Simulation summary

r²SCAN gives Rh₄GaSb [#63] a Sb quadrupolar coupling constant C_Q (absolute value) of 256 MHz and a highest Sb NQR frequency of 75.7 MHz.

r²SCAN predicts that Y₂TiAlN [#123] has a magnetic moment of 0.35 Bohr magnetons per atom.

r²SCAN predicts that Ac₃PaP₂N₈ [#164] has a m_e* of 12.00 m_e.

HSE06 gives CsAuUS₃ [#63] a calculated direct gap E_g^dir of 2.35 eV.

r²SCAN gives CoFeSe₄ [#14] a N(E_F) of 0.28 per eV per atom.

r²SCAN gives GdY₂PtAu₂In₃ [#38] a magnetic moment of 0.00 Bohr magnetons per atom.

r²SCAN predicts that LaNb2Co9 [R-3m] has an average Bader volume of La of 18.4 Å3, an average Bader volume of Nb of 14.9 Å3 and an average Bader volume of Co of 12.8 Å3.

r²SCAN predicts that La₂CuZnAs₂O₂ [#115] has a hyperbolic bandwidth of 0.66 eV and an average interband ε₂ between 800 and 2500 nm of 4.3.